Simulation summary

Calculations on the CoSi(201) surface in P2<sub>1</sub>3, cubic (outer planes as cut: Si/Co/Co/Co at depths of 0.0/0.2/0.3/0.8 Å) with r2SCAN+rVV10//rev-vdW-DF2 (remark: not checked against measurements) yield a work function of 4.81 eV. In experiments on CoSi (P213), the work function is 4.87 eV (polycrystal).
Calculations on CpH adsorbed on Ni/Si-terminated NiSi(010) (axes b < a < c) with rev-vdW-DF2 yield a shortest bond from adsorbate C to surface Si of 1.93 Å, a shortest bond from adsorbate C to surface Ni of 2.17 Å and a longest C-C bond length within the adsorbate of 1.56 Å.
Calculations on gaseous IrCp(CO)(NH3)⁺ (doublet, cation of: ammine(carbonyl)(cyclopentadienyl)iridium) with ωB97X-D3(BJ) yield a shortest Ir-C distance (center to ligand) of 1.900 Å, a longest Ir-C distance (center to ligand) of 2.245 Å, a Ir-N distance of 2.137 Å, a C-Ir-Cp angle of 131 degrees, a C-Ir-N angle of 95 degrees and a Cp-Ir-N angle of 134 degrees.
Calculations on gaseous SiF3 (name: silicon trifluoride) with binary-encounter-Bethe (BEB) theory on Hartree-Fock orbitals with an ωB97M-V threshold (remark: not checked against measurements; may be wrong, to judge by measurements) yield a total electron-impact ionization cross section at 12 eV of 0.0874 Å², a total electron-impact ionization cross section at 15 eV of 0.260 Å², a total electron-impact ionization cross section at 20 eV of 0.602 Å², a total electron-impact ionization cross section at 30 eV of 2.13 Å², a total electron-impact ionization cross section at 50 eV of 3.88 Å² and a total electron-impact ionization cross section at 70 eV of 4.64 Å².
With DD-PBE0 on HSE06 geometries, we obtain for a N-site vacancy (VN) in c-BN (charge 0, spin 1/2, about D2d symmetry, nucleus: B with 4 N at 1.56 Å, 2.52 Å from the atom with the most spin, mean of 8 alike) an isotropic ¹¹B hyperfine coupling a of 7.49 MHz, an axial ¹¹B hyperfine coupling b (A∥ = a + 2b) of 0.98 MHz, a quadrupole coupling eQVzz/h of ¹¹B of 0.06 MHz and a net spin on the atom (in its Voronoi cell) of 0.008 electrons.
Calculations on bond scission in a free SiH<sub>3</sub>(OH) molecule to form SiH<sub>3</sub> and OH with ωB97M-V//ωB97X-D3(BJ) (remark: not checked against measurements) yield a bond dissociation energy at 0 K of 5.26 eV.
Calculations on an O atom (bonded to 3 In and 1 Zn; 2.57 Å from the defect) at interstitial H (charge -1; as H on metal; nearest metals In at 1.8 Å, In at 1.9 Å, Zn at 2.2 Å, Zn at 2.9 Å and Zn at 3.2 Å) in amorphous indium gallium zinc oxide with an atomic ratio of In:Ga:Zn = 1:1:2 with HSE06 on r2SCAN geometries (remark: such values missed their lab check; a learned potential made the glass; usually not the lowest form at this charge; includes a lasting rearrangement of the glass) yield a quadrupole coupling C_Q of ¹⁷O of -2.10 MHz.
Calculations on the aqueous oxidation of the Si-Si bond of Si(OH)3-SiH3 (a cluster model of silicon) by Br2 (3 further explicit waters, etchant at 1 mol/L, one-step oxidation) with PBE0-D3(BJ)/SMD//B3LYP-D4 (remark: this method missed its lab check; the change with temperature is unreliable) yield a log10 of the Eyring rate per bond in s⁻¹ (80 °C, 1 mol/L of etchant) of 3.1.
Calculations on MeNH2 adsorbed on hydroxylated α-Al2O3(0001), with 15.3 bridging OH per nm² (coverage 0.73 per nm², intact) with r2SCAN+rVV10 (remark: not checked against measurements) yield an adsorption energy (negative if bound) of -0.57 eV.
With r2SCAN+rVV10, we obtain for polar orthorhombic (Pca21) HfO<sub>2</sub> with Sr on 3.12% of the cation sites and compensating vacancies on 1.56% of the O sites ((001) film at +1% biaxial strain, one quasi-random Hf31SrO63 cell, uniform polarization reversal with oxygen crossing the cation planes, through Pbcm) (remark: this method missed its lab check; real films switch at far lower fields) an intrinsic coercive field from the path's steepest slope (forward) of 17.8 MV/cm and an intrinsic coercive field from the path's steepest slope (backward) of 17.7 MV/cm.
Calculations on the gas-phase ion-pair formation e⁻ + NMe3 → CH2NMe2⁺ + H⁻ + e⁻ (parent molecule: trimethylamine) with PBE0-D3(BJ)//ωB97X-D3(BJ) (remark: not checked against measurements) yield a thermochemical threshold energy at 0 K of 8.76 eV.
With r2SCAN meta-GGA, we obtain for Al in Fm-3m, cubic (in tension along [100], other stresses relaxed) a lowest phonon frequency (over a small supercell's wavevectors without the translations, negative if imaginary, at 15% tensile strain) of 1.65 THz and a lowest phonon frequency (over a small supercell's wavevectors without the translations, negative if imaginary, at 17.5% tensile strain) of 0.34 THz.
Calculations on the Ruddlesden-Popper phase Ba<sub>4</sub>Zr<sub>3</sub>O<sub>10</sub> (stress-free, space group Cmce, the ideal Ruddlesden-Popper cell's axes a ≤ b) with DFT-LDA (remark: the same calculation in PBEsol on the r2SCAN+rVV10 structure missed its lab check; its symmetry isn't settled; one mode may be slightly unstable) yield an optical permittivity along a of 4.74, an optical permittivity along b of 4.74 and an optical permittivity along c of 4.77.
With HSE06-D3(BJ)//r2SCAN+rVV10, we obtain for the reaction O-H* + Ru(PhEt)(Et-chd) → O-Ru(PhEt)(Et-chd·H)* (Ru(PhEt)(Et-chd) = (1-ethyl-1,4-cyclohexadiene)(ethylbenzene)ruthenium) at a full inhibitor layer of (dimethylamino)trimethylsilane (bound by SiMe3(NMe2) + H* → SiC3H9* + C2H7N; 0.7 per nm²) on SiOCH model surface of methylated a-SiO<sub>2</sub> (2.8 Si-CH<sub>3</sub>/nm², 1.4 OH/nm²) (1.45 nm² cell) (remark: not checked against measurements; a spectator ligand has slipped on or left its metal; one patch of a glass that a learned potential made; the slab may have a lower form) a transition-state energy (relative to the separated reactants) of 1.37 eV and a shift of the transition-state energy by the inhibitor (inhibited less uninhibited surface, each at its best site) of 0.87 eV.
With HSE06 ΔSCF, we obtain for a Si atom (bonded to 1 H at 1.52 Å, 1 O at 1.72 Å and 3 Si at 2.36 to 2.44 Å; bonded to the added H; 0.4 Å into the Si from the interface) at interstitial H (charge -1; 0.1 Å into the Si from the interface) in a stack of SiO2 on Si(110) (remark: atoms' shifts narrowly missed their lab check; one small model of the interface; the frozen core made Si's shifts 12% too large in test molecules) a core-level Si 2p binding-energy shift (relative to the same atom without the defect) of -0.95 eV.
With ωB97M-V//ωB97X-D3(BJ), we obtain for gaseous ClO3 (name: chlorine trioxide) (remark: not checked against measurements) a vertical ionization energy of 12.15 eV, an adiabatic ionization energy of 11.05 eV, a vertical electron affinity of 3.41 eV and an anion vertical detachment energy of 4.53 eV.